1. I-42d ZnGeAs2(101) on I-42d AgInS2(101), fit 2: HSE06 (remark: this method missed its lab check) valence offset (film less substrate) 0.43 eV, conduction offset (film less substrate) 0.02 eV
2. intermetallic VNi6Ir2 (C2/m): r2SCAN quadrupole coupling size (Ir) 186 MHz, highest NQR line (Ir) 94.5 MHz
3. Cs2AgInCl6 double perovskite (Fm-3m), r2SCAN+rVV10 optimized structure: G0W0@PBE calculated band gap 3.0 eV
4. Y2(CN2)3 (R-3c), Y self-interstitial (Y_i), host decomposition products as atomic reservoirs: r2SCAN with HSE06 band edges formation energy with Fermi level at valence band top (charge +1) -0.56 eV
5. intermetallic YFe2Al10 (Cmcm): r2SCAN mean Bader charge (Fe) -4.05 e, mean Bader charge (Al) 0.65 e
6. intermetallic ScMnGa5 (P4/mmm): r2SCAN + spin-orbit coupling orbital moments (spins along c, Mn) 0.011 μB, orbital moments (spins along a, Mn) 0.012 μB
7. lithium titanium bromide LiTi2Br8 (C2/m): HSE06 sizes of the largest moments within atomic spheres (Ti) 0.83 μB
8. trigonal CaMg2N2 (0001) grown on hexagonal CaAgAs (0001): r2SCAN+rVV10 with HSE06 band edges (remark: this method missed its lab check) conduction offset (film less substrate) 1.31 eV
9. TiTe2 contact to ML Bi2Se3: r2SCAN+rVV10 with HSE06 band edges (remark: this method failed a lab check: a barrier's change between two contacts, against spectra) electron barrier -0.476 eV
10. ZnS1−xSex (x = 0.3125)–Cd0.3125Mg0.6875S0.4375Se0.5625 heterointerface, (001) orientation, at the in-plane lattice constant of GaAs: HSE06 + spin-orbit coupling (remark: the hole barrier from the first layer into the second missed its lab check) hole barrier from the first layer into the second 0.407 eV
11. intermetallic Sc2MnIr3 (P63/mmc): r2SCAN + spin-orbit coupling magnetic anisotropy constant 0.13 MJ/m³, magnetic anisotropy energy 0.077 meV per magnetic atom
12. palladium iridium selenide Pd5IrSe12 (C2/m), Mössbauer signal from 193Ir nuclei: r2SCAN+rVV10 quadrupole splitting (Ir) 1.84 mm/s, field gradient Vzz (Ir) 11.9 ×10²¹ V/m², field gradient's asymmetry (Ir) 0.01
13. GeSeS (Pmm2): r2SCAN + spin-orbit coupling (remark: The undoped crystal's own electrons and holes change the coefficient by 10 μV/K or more up to 10¹⁹ per cm³ at 600 K and up to 10²⁰ at 900 K, and the second set's often at heavier doping and lower temperature too. Those values, of which some even have their sign reversed, hang on the gap, and on giving electrons and holes the same relaxation time. r2SCAN usually makes a gap too narrow. HSE06 gives these bands a gap of 0.92 eV) undoped Seebeck coefficient (a, 300 K) 0 μV/K
14. tetragonal Ruddlesden–Popper Ca3Mn2O7: r2SCAN + spin-orbit coupling orbital moments (spins along c, Mn) -0.016 μB, orbital moments (spins along [110], Mn) -0.014 μB
15. TlGdTe2 (R-3m): r2SCAN + spin-orbit coupling orbital moments (spins along [0.36 0.73 1], Gd) 0.024 μB
16. NbO2 (I41/a), F on O's site, site 16f at 0.1 0.4 0.01, in the growth that favours it most: r2SCAN with HSE06 band edges (remark: further charges may be stable) formation energy with Fermi level in mid gap 0.00 eV